Task: estimate the DFT-r2SCAN result for antipolar orthorhombic (Pbca) HfO2 with Y on 6.25% of the cation sites and Ta on 6.25% of the cation sites (stress-free, one quasi-random Hf28Y2Ta2O64 cell) (remark: not checked against measurements).
Answer: energy relative to the polar Pca21 phase -15.3 meV per formula unit

Q: What does DFT-r2SCAN give for a Ga atom (neighbours O at 1.87, 1.88, 1.88, 1.99 and 2.07 Å; nearest metal Ga at 2.86 Å; 2.16 Å from the defect) at an O vacancy (charge +1; the missing O was bonded to 4 Ga; nearest metals Ga at 1.8 Å, Ga at 2.2 Å, Ga at 2.2 Å, Ga at 2.3 Å and Ga at 3.4 Å) in a-Ga2O3 (remark: not checked against measurements; a learned potential made the glass; this method's Ga and In couplings were 30 to 70% too small in two measured radicals; the isotropic part lacks core polarization; this form is never the stable one in HSE06)?
A: The isotropic ⁶⁹Ga hyperfine coupling is 45.3 MHz, the principal ⁶⁹Ga hyperfine value (smallest in size) is 41.2 MHz, the principal ⁶⁹Ga hyperfine value (middle in size) is 42.4 MHz and the principal ⁶⁹Ga hyperfine value (largest in size) is 52.2 MHz.

Task: estimate the one-shot HSE06 on r2SCAN+rVV10 orbitals and geometries result for an unsupported 8-cation-layer (101) slab cleaved from ferroelectric o-HfO2 (Pca21) (1 by 2 cell, polar axis c, positive face takes up 1 OH⁻ and negative face an equal number of H⁺ per 73 Å² cell) (remark: this method missed its lab check; sensitive to the arrangement of H; the k-mesh can miss a band edge).
Answer: ionisation energy (from the bulk band edge, polarization's positive face) 6.93 eV and ionisation energy (from the bulk band edge, polarization's negative face) 7.86 eV

Q: What does PBEsol on r2SCAN+rVV10 geometries give for Ca3Hf2O7 (Ruddlesden-Popper) ((001) film at 0% biaxial strain, space group Cmc21, the ideal Ruddlesden-Popper cell's axes a ≤ b) (remark: not checked against measurements)?
A: The mean Born effective charge of Ca along a is 2.37 e, the mean Born effective charge of Ca along b is 2.37 e, the mean Born effective charge of Ca along c is 2.48 e, the mean Born effective charge of Hf along a is 5.56 e, the mean Born effective charge of Hf along b is 5.56 e and the mean Born effective charge of Hf along c is 5.10 e.

Task: estimate the PBE0-D3(BJ)//ωB97X-D3(BJ) result for the gas-phase dissociative ionization e⁻ + BCl2(OSiMe3) → BCl2⁺ + OSiMe3 + 2 e⁻ (remark: not checked against measurements).
Answer: thermochemical threshold energy at 0 K 13.74 eV

Q: What does DFT-r2SCAN give for interstitial Al in cubic Sc2O3 [Ia-3] (remark: the spin is unsure; a lower state may be missing)?
A: The unpaired electrons (charge +3) is 0.0, the unpaired electrons (charge +1) is 0.0, the unpaired electrons (charge 0) is 1 and the local moment on the Al atom (charge 0, in its PAW sphere) is 0.00 μB.

Task: estimate the rev-vdW-DF2 result for the band of the bend of SiH bonded to three C (8 modes per cell) at the reacting site after the step Si-H* + HfCl4 → Si-HfCl3* + HCl on H-terminated 4H-SiC(0001) (one H per surface Si atom) (1.0 nm² surface cell) (remark: the product may have lower forms; less sure, as it couples to atoms that were held).
Answer: harmonic wavenumber (intensity-weighted mean) 756 cm-1

Task: estimate the PBEsol on r2SCAN geometries result for Ti on Zr's site at the I2 stacking fault on (0001) in Zr [P6_3/mmc] (remark: not checked against measurements).
Answer: segregation energy (on the site nearest the fault plane, negative if bound) 0.000 eV and segregation energy (on the lowest site near the fault, negative if bound) -0.025 eV

Q: What does r2SCAN on r2SCAN+rVV10 geometries give for the reaction Ge-S + HF → Ge-F + H-S of one molecule with one Ge-S bond in GeS2 (amorphous) (site selected as typical, Ge–S distance 2.26 Å, first shell of 4 S for the attacked Ge and 2 Ge for the leaving S, Ge–S–Ge = 82°) (remark: barely checked against measurements; a learned potential made the glass; probably about 0.2 eV too low, to judge by coupled cluster on molecules)?
A: The transition-state energy (relative to the free gas and the empty glass) is 1.14 eV and the activation barrier (from the molecule's lowest state beside the bond) is 0.99 eV.

Q: What does a mean-field microkinetic model on rev-vdW-DF2 (worse than guessing on published processes) give for thermal-mode ALD of Al3Ta, step 1 TaF5, step 2 Al(CH3)3, step 3 H2, on the Al-terminated Al3Ta(110) growth surface (doses: 10 Pa for 2 s then 100 Pa for 10 s then 100 Pa for 10 s, with 5 s purges) (remark: this model missed its lab check; saturation is unsure, as dense layers rebuild the surface; no growth of Al3Ta, with solid TaC favoured; that may be false, as this functional puts deposition too far uphill; not yet steady; a gap in growth may be false, as a full layer can jam in the model)?
A: The net Al growth per cycle (200 °C) is 0.00 atoms/nm² and the net Ta growth per cycle (200 °C) is 0.0088 atoms/nm².

Task: estimate the one-shot HSE06 on r2SCAN+rVV10 orbitals and geometries result for an unsupported 4-cation-layer (001) slab cleaved from ferroelectric o-Hf0.5Zr0.5O2 (Pca21) (polar axis ∥ c, alternating Hf/Zr planes, relaxed in-plane cell, as-cut areas, clean, +/− faces from as-cut P) (remark: not checked against measurements).
Answer: energy of the crystal that it was cut from relative to the bulk monoclinic (P21/c) phase 66.7 meV per cation

Task: estimate the RPBE result for Al_Rh at the Σ5 (310)[001] STGB of CsCl-type RhAl (one antisite per 0.84 nm² of boundary area) (remark: not checked against measurements).
Answer: segregation energy from a substitutional site in bulk RhAl (negative if bound) (most stable site) -1.88 eV

Task: estimate the PBEsol on r2SCAN geometries result for a single interstitial Rb atom in a-Si3N4 (in charge state +1, mean value across supercells) (remark: not checked against measurements; a learned potential made the glass; the guest binds to a flaw of the glass in some cells; a lower path may be missing).
Answer: barrier to migrate 10 Å from its lowest site 6.66 eV

Task: estimate the DFT-r2SCAN result for a free-standing 0.63 nm thick (001) film of IrSi [Pnma] (8-atomic-layer slab, both surfaces Si-terminated, unrelaxed spacing of 0.89 Å to the subsurface Ir layer, T = 300 K, transport along [100]) (remark: not checked against measurements).
Answer: ballistic conductance per width (Fermi level shifted by -0.2 eV) 3.42 G₀/nm, ballistic conductance per width (Fermi level shifted by -0.1 eV) 2.19 G₀/nm, ballistic conductance per width (Fermi level shifted by +0.1 eV) 1.81 G₀/nm and ballistic conductance per width (Fermi level shifted by +0.2 eV) 1.71 G₀/nm

Q: What does LAK + Landauer transport give for the (-5 -3 4)/(0 -1 3) asymmetric boundary (misorientation angle 43°) in CuAl2 (θ) (remark: the same calculation in r2SCAN missed its lab check on pure metals' clean boundaries)?
A: The specific resistance is 0.888 fΩ m², the mean electron reflection probability (incident from the (-5 -3 4) grain) is 44.1 %, the mean electron reflection probability (incident from the (0 -1 3) grain) is 49.7 % and the Landauer conductance per area is 0.5282 ×10¹⁵ S/m².

Task: estimate the ωB97M-V without VV10//ωB97X-D3(BJ) result for gaseous GeCl2(OH)2 (name: dichlorodihydroxygermane).
Answer: dipole moment 0.74 D

Q: What does HSE06 (relaxed in HSE06) give for single hydrogen atom at an oxygen vacancy site in amorphous In-Ga-Zn oxide, cation ratio In:Ga:Zn = 3:1:2 (mean of the values at the individual sites) (remark: a learned potential made the glass; not checked against measurements)?
A: The reaction energy per H of filling the vacancy from H2 gas (negative if favourable) (charge 0 when empty and +1 when filled, Fermi level at the conduction band minimum) is -0.53 eV and the reaction energy per H of filling the vacancy from H2 gas (negative if favourable) (charge +2 when empty and +1 when filled, Fermi level at the conduction band minimum) is -0.19 eV.

Task: estimate the CCSD(T)//PBE0-D3(BJ) result for the gas-phase reaction SeEt2 + HF → SeEtF + C2H6 (remark: not checked against measurements; the barrier from the reactants' complex may be much higher).
Answer: activation enthalpy at 298 K (one step, from separated reactants) 312.1 kJ/mol

Task: estimate the B2GP-PLYP-D3(BJ)//ωB97X-D3(BJ) result for the gas-phase dissociative ionization e⁻ + ZrHCl3 → ZrCl3⁺ + H + 2 e⁻ (remark: not checked against measurements).
Answer: thermochemical threshold energy at 0 K 10.68 eV

Task: estimate the r2SCAN + Boltzmann transport with a constant relaxation time result for Bi2Ni3S2 [C2/m] (r2SCAN-relaxed structure, c < b < a) (remark: this method missed its lab check on Hall coefficients for a constant mean free path).
Answer: ordinary weak-field Hall coefficient at 295 K (negative if electron-like) (averaged over directions) 3.58 ×10⁻¹⁰ m³/C

Task: estimate the B2GP-PLYP-D3(BJ)//ωB97X-D3(BJ) result for the gas-phase dissociative electron attachment e⁻ + Fe(dmbd)(CO)2 → Fe(CO)2⁻ + dmbd (dmbd: 2,3-dimethylbutadiene) (remark: not checked against measurements; a ground state's spin is unsure; spin-contaminated).
Answer: thermochemical threshold energy at 0 K 1.39 eV

Task: estimate the DFT-r2SCAN result for an O atom (bonded to 2 In and 1 Ga; to 3 In and 1 Ga without the defect; 2.26 Å from the defect) at an O vacancy (charge +2; the missing O was bonded to 1 In and 2 Ga; nearest metals Ga at 2.1 Å, In at 2.1 Å, Ga at 2.2 Å, Ga at 2.6 Å and Ga at 3.4 Å) in amorphous oxide of In and Ga in the atomic ratio 1:2 (remark: not checked against measurements; a learned potential made the glass; includes a lasting rearrangement of the glass; without the cell's charged background, about 0.2 eV higher per unit of positive charge; with the core hole its sign may differ).
Answer: initial-state O 1s binding-energy shift (relative to its element's mean in the defect-free film) 0.09 eV and initial-state O 1s binding-energy shift (relative to the same atom without the defect) 0.25 eV

Task: estimate the HSE06-D3//r2SCAN+rVV10 result for GaEt3 adsorbed on fluorinated wurtzite ZnO(10-10), with 11.9 F per nm² (coverage 0.75 per nm², reacted: split into GaC4H10 (on F and O) and C2H5 (on Zn), 1 Ga-C bond opened) (remark: not checked against measurements; the surface is metastable, as it has a lower form; other products may be lower).
Answer: reactive adsorption energy from the gas (negative if exothermic) -1.70 eV

Task: estimate the ωB97M-V//ωB97X-D3(BJ) result for the dissociation of gaseous GaHF⁺ into GaH and F⁺ (remark: not checked against measurements).
Answer: dissociation energy at 0 K 13.47 eV

Q: What does ωB97M-V//ωB97X-D3(BJ) give for the gas-phase dissociation GeEtCl2⁺ → GeCl2 + C2H5⁺ (remark: not checked against measurements)?
A: The dissociation energy at 0 K is 1.58 eV.

Task: estimate the RPBE ΔSCF on r2SCAN+rVV10 geometries result for a Ga atom (in CH3Ga; bonded to C, and to 3 Rh of the surface) of reacted GaMe3 (split into CH3Ga (on Rh) and 2 × CH3 (on Rh)) on clean Rh(111) (surface coverage 1.01 nm⁻²) (remark: not checked against measurements; other products may be lower).
Answer: core-level Ga 2p3/2 binding-energy shift (relative to Ga bonded to 3 C in gaseous GaMe3, after adding the adsorbate-free surface's work function) -1.92 eV

Task: estimate the r2SCAN + Boltzmann transport result for L10 GaTi (remark: this method missed its lab check).
Answer: phonon-limited resistivity at 295 K (along a) 11.8 μΩ cm, phonon-limited resistivity at 295 K (along c) 26.4 μΩ cm and phonon-limited resistivity at 295 K (averaged over directions) 14.4 μΩ cm

Q: What does r2SCAN ΔSCF on r2SCAN+rVV10 geometries give for a hydroxylated bixbyite Y2O3(111) substrate with 3.1 × 10¹⁴ bridging OH groups/cm² (remark: its lab check passed, but had no case like this)?
A: The core-level O 1s binding energy (interior line, about 4 Å deep, from the vacuum level, calibrated to one measured line) is 532.89 eV.

Q: What does a mean-field microkinetic model on RPBE//rev-vdW-DF2 (worse than guessing on published processes) give for thermal ALD of Ru on Ru(0001) from Ru(tmm)(CO)3, then O2, then CH3OH (doses: 10 Pa for 2 s then 100 Pa for 10 s then 100 Pa for 10 s, with 5 s purges, tmm: trimethylenemethane) (remark: this model missed its lab check; the model has no sink for the precursor's carbon, so any that stays limits growth; self-limited growth)?
A: The net Ru growth per cycle (200 °C) is 2.2 atoms/nm², the net Ru growth per cycle (300 °C) is 1.4 atoms/nm² and the net Ru growth per cycle (400 °C) is 0.91 atoms/nm².

Task: estimate the LAK on r2SCAN geometries result for an O vacancy holding one H (charge 0; as H on metal; the missing O was bonded to 3 Ga; nearest metals Ga at 1.5 Å, Ga at 2.0 Å, Ga at 2.7 Å, Zn at 2.8 Å and Zn at 3.4 Å) in amorphous oxide of Ga and Zn in the atomic ratio 2:1 (remark: not checked against measurements; a learned potential made the glass; this form is never the stable one in HSE06).
Answer: standard deviation of the whole ESR pattern from In, Ga and H hyperfine splittings 42.3 mT, standard deviation of the whole ESR pattern from In, Ga and H hyperfine splittings (without the nucleus that adds most) 3.8 mT and participation ratio of the spin (as a share of a cell of about 170 atoms) 0.040

Task: estimate the ωB97M-V//r2SCAN+rVV10 result for the reaction O-H* + Ti(NMe2)4 → O-Ti(NMe2)3* + HNMe2 (first ligand exchange) on hydroxylated monoclinic ZrO2(-111) with 4.5×10¹⁴ cm⁻² bridging OH groups (1.33 nm² supercell) (remark: not checked against measurements).
Answer: adsorption energy before reaction (negative if bound) -1.82 eV, reaction energy (from the separated reactants to the separated products) -1.69 eV, reaction energy (from the separated reactants to the separated products, at the best site found) -3.12 eV, reaction energy (from the separated reactants to the adsorbed products, before desorption) -1.83 eV and desorption energy of the gaseous product 0.13 eV

Task: estimate the ωB97M-V//ωB97X-D3(BJ) result for the Fe(CO)4⁺ + C2H4 + 2e⁻ channel in electron ionization of gas-phase Fe(C2H4)(CO)4 (remark: not checked against measurements; far from the other functionals; the double hybrid and the other functionals disagree; a ground state's spin is unsure).
Answer: thermochemical threshold energy at 0 K 8.07 eV